A (100)-cut slab of SnPd₂Pt₂ (~9 Å slab cut parallel to {100} of the tetragonal parent structure, with Co occupying the outermost Pd sites) was studied in DFT (PBEsol), where its mean NN distance equals 2.614 Å, its separation of the outermost nuclei along the surface normal equals 7.843 Å and its nearest-neighbour distance from a substitution site to the rest of the slab equals 2.455 Å.
A (0001)-cut slab of Zn₂PdMg₄ (around 7 Å in thickness, indices relative to the ordered structure's axes, outermost Mg exchanged for Li) was studied in DFT (PBEsol), where its mean NN distance equals 2.670 Å, its separation of the outermost nuclei along the surface normal equals 5.331 Å and its nearest-neighbour distance from a substitution site to the rest of the slab equals 2.666 Å.
The (101) surface plane of Ti₂Sr₃O₆ (I4/mmm, No. 139) (film 11.5 angstroms in thickness) was studied in DFT (r2SCAN), where its mean NN distance equals 2.087 Å, its film thickness measured between the outermost atomic centers equals 11.05 Å and its closest atom–atom distance equals 1.785 Å.
The (11-20) surface of Be2Zn3Se5 (R3m) (3.8 Å film) was studied in hybrid DFT (HSE06), where its mean NN distance equals 2.258 Å, its film thickness measured between the outermost atomic centers equals 2.533 Å and its closest atom–atom distance equals 2.127 Å.
Within DFT (PBEsol), a (001) film of PtNi2 (about 11 Å thick, with Co for the outermost Ni) is found to have a mean NN distance of 2.502 Å, a separation of the outermost nuclei along the surface normal of 9.048 Å and a nearest-neighbour distance from a substitution site to the rest of the slab of 2.456 Å.
Within DFT (PBEsol), the (10-10) surface of Sc2Fe3Al (P63/mmc) (8.6 Å film) is found to have a mean NN distance of 2.478 Å, a film thickness measured between the outermost atomic centers of 7.252 Å and a closest atom–atom distance of 2.205 Å.
Within hybrid DFT (HSE06), the (010) surface plane of BaN₃Cl (P2₁/m, No. 11) (film 6.7 angstroms in thickness) is found to have a mean NN distance of 1.862 Å, a film thickness measured between the outermost atomic centers of 5.457 Å and a closest atom–atom distance of 1.154 Å.
Within DFT (r2SCAN), the (112̄0) surface plane of Sc₂YS₃ (P3̄m1, No. 164) (film 7.4 angstroms in thickness) is found to have a mean NN distance of 2.564 Å, a film thickness measured between the outermost atomic centers of 5.839 Å and a closest atom–atom distance of 2.451 Å.
Within DFT (PBEsol), a (010) film of Ba4Ag2N (about 12 Å thick (on the ordered crystal's own axes), with Pb for the outermost Ba) is found to have a mean NN distance of 2.600 Å, a separation of the outermost nuclei along the surface normal of 10.25 Å and a nearest-neighbour distance from a substitution site to the rest of the slab of 2.299 Å.
Within DFT (r2SCAN), the (100) surface of Sc2Co2Si (Immm) (3.8 Å film) is found to have a mean NN distance of 2.319 Å, a film thickness measured between the outermost atomic centers of 2.303 Å and a closest atom–atom distance of 2.155 Å.
The (010) surface plane of SnCu₂S₃ (Imm2, No. 44) (film 11.4 angstroms in thickness) was studied in DFT (r2SCAN), where its mean NN distance equals 2.275 Å, its film thickness measured between the outermost atomic centers equals 9.901 Å and its closest atom–atom distance equals 2.226 Å.
Within DFT (r2SCAN), the (110) surface plane of Ga₂AuLa₃ (P4/mmm, No. 123) (film 10.6 angstroms in thickness) is found to have a mean NN distance of 3.141 Å, a film thickness measured between the outermost atomic centers of 8.034 Å and a closest atom–atom distance of 3.068 Å.